DFT results

[PET-OMat-S (machine-learned potential)] Cs2PbSnI5Cl in Pmmm (remark: doubtful: the cell and its end members may not have kept one structure): energy of mixing from Cs2PbSnCl6 and Cs2PbSnI6 in the P4/mmm structure = 28.95 meV/atom
[GGA-PBE] Cs2PbSnICl5 in Pmmm (remark: doubtful: the cell and its end members may not have kept one structure): energy of mixing from Cs2PbSnCl6 and Cs2PbSnI6 in the P4/mmm structure = 26.58 meV/atom